DFT results

La4O3 (I4/mmm), -0.5% biaxial strain in the (001) plane
functional: PBEsol
theoretical energy band gap: 0.00 eV

ordered Hf₀.₇₅Zr₀.₂₅O₂ (P4̄m2, No. 115), (001)-plane biaxial strain: -1%
functional: vdW-DF-C09
theoretical energy band gap: 4.37 eV